Computed values

[PBEsol] NaInTe2 [I4/mcm], (101) surface, 5.4 Å film: ⟨dNN⟩ = 2.892 Å, slab thickness between the outermost nuclei = 4.485 Å, shortest interatomic distance d_min = 2.787 Å
[r2SCAN] orthorhombic Al2GaSb2As [Imm2], (100) slab, t_film = 6.4 Å: surface formation energy = 0.68 J/m^2
[PBE+D3(BJ)] SbSeI [Pnma], Bi substituting for Se, 1 in 8: cell length a = 8.701 Å, unit-cell parameter b = 4.129 Å, lattice constant c = 10.48 Å, ⟨dNN⟩ (dopant site, 3-fold coordination) = 3.017 Å, per-atom volume change ΔV/V0 = 1.906 %
[PBE] hexagonal LiO, F_O center, substitution level 1/16: net μ_spin per cell = 0.996 μB, highest spin moment of any atom = 0.250 μB
[r2SCAN] trigonal GeTiO4 [P312]: V/N = 21.1 A^3/atom
[revPBE] monoclinic AlY3O6 [Cm], (010) slab, t_film = 5.2 Å: electron affinity χ = 1.33 eV
[r2SCAN] 4H-ZnS, (11-20) slab, t_film = 7.6 Å: IP = 6.44 eV [expt.: ZnS (phase not stated): ionisation energy = 7.6 eV]
[SCAN] monoclinic Ge3Si3N8 [Pm], neutral V_Si center (site 2 of 3), 28-atom simulation cell: net μ_spin per cell = 4 μB, highest spin moment of any atom = 0.715 μB
[revPBE] RhFe, (110) thin film, slab thickness of about 10 Å: calculated VBM–CBM gap = 0.00 eV
[PET-OMat-S+D3(BJ) (machine-learned potential)] monoclinic NaKH2Se2 [Pm]: V/N = 21.6 A^3/atom
[PBEsol] monoclinic NiCoSi4 [C2/m]: shortest interatomic distance d_min = 2.278 Å
[PBE+D3] rhombohedral CdMgTe2 [R3m], (11-20) slab, t_film = 7.0 Å: electron affinity χ = 3.64 eV
[PBE+D3(BJ)] hexagonal NbSeTe [P-6m2], Bi_Se center (site 1 of 2), substitution level 1/12: cell length a = 3.494 Å, lattice constant c = 26.53 Å, ⟨dNN⟩ (dopant site, 3-fold coordination) = 2.988 Å, per-atom volume change ΔV/V0 = 0.489 %
[mBJ] trigonal AlInAsP [P3m1]: calculated maximum gap around the Fermi energy = 2.046 eV, calculated occupied-unoccupied gap = 2.046 eV
[PBE+U] tetragonal CuO [P4_2/mmc], (101) slab, t_film = 5.1 Å: mean density of states in a window of roughly ±0.2 eV centred on EF = 0.557 states/eV per atom
[optB88-vdW] cubic NbTa [Pm-3m]: V/N = 18.1 A^3/atom
[LDA] InBiS3, Sn_In center in a sheet, substitution level 1/7 (remark: doubtful: it includes the strain energy of another functional's geometry): substitution energy = 0.77 eV
[optB88-vdW] tetragonal ZnAg2SiSe4 [I-4], (100) slab, t_film = 9.0 Å (remark: doubtful: it includes the strain energy of another functional's geometry): surface formation energy = 0.59 J/m^2
[revPBE] orthorhombic NiMnF4 [Cmmm], neutral Mn_Ni center, 24-atom simulation cell: net μ_spin per cell = 9 μB, highest spin moment of any atom = 4.562 μB
[PBEsol] Zn2SSe [P-4m2], neutral Zn-on-S antisite, 32-atom cell (remark: doubtful): net μ_spin per cell = 1.998 μB
[PET-MAD-S 1.6 (machine-learned potential)] orthorhombic Li2NaRbO2 [Pmn2_1], (100) slab, t_film = 3.4 Å: surface formation energy = 0.50 J/m^2
[optB88-vdW] rhombohedral Ru2BiTiO6 [R3]: mean density of states in a window of roughly ±0.4 eV centred on EF = 0.470 states/eV per atom
[PBEsol] monoclinic Zn2Mg3O5 [C2/m], neutral V_O center (next to 5 Mg and 1 Zn), 30-site supercell, all Δμ = 0 relative to the elemental phases: ΔEf = 6.03 eV
[PET-OMat-S (machine-learned potential)] orthorhombic Cu4CoIrMoW [Amm2]: V/N = 13.2 A^3/atom